crystal	space group	system	method	remark	result
Pb2HgS2I2	C2/m	(010)-oriented surface, film 8.9 angstroms in thickness	r²SCAN	-	surface energy σ 0.21 J m-2
AgC4NH3I	P-1	v_C[0] (site 4 of 4), 60-site supercell, all Δμ = 0 relative to the elemental phases	r2SCAN+D3(BJ)	-	formation energy 3.43 eV
ZrRuCoGa	F-43m	(110)-oriented surface, film 6.5 angstroms in thickness	LDA	doubtful	N(E) within ~0.2 eV of EF 0.833 states/eV per atom
La3PSe2	Immm	(001) surface, 12.8 Å film	r2SCAN+SOC	-	electron work function 2.40 eV
PtGaSi	P4/nmm	-	PET-OMat-S (machine-learned potential)	-	c44 26.54 GPa; VRH Poisson's ratio 0.431; longitudinal wave velocity of the polycrystalline aggregate 3.677 km/s; polycrystalline transverse sound velocity 1.281 km/s; θD from the mean sound velocity 167.8 K
Ti3Ru2	P4/mmm	(110) surface, 8.6 Å film	vdW-DF-cx	-	N(E) within ~0.2 eV of EF 0.774 states/eV per atom
Pb7S5Se2	P-1	-	SevenNet-l3i5 (machine-learned potential)	-	Voigt–Reuss–Hill shear modulus 23.60 GPa; aggregate Young's modulus Y (VRH) 61.21 GPa; VRH Poisson's ratio 0.297; longitudinal wave velocity of the polycrystalline aggregate 3.299 km/s; polycrystalline transverse sound velocity 1.773 km/s; θD from the mean sound velocity 194.2 K
TiNi2Te3	P21/m	Zr_Ti, 1/4 substitution	r2SCAN+rVV10+SOC	doubtful: it includes the strain energy of another functional's geometry	substitution energy E_sub -0.37 eV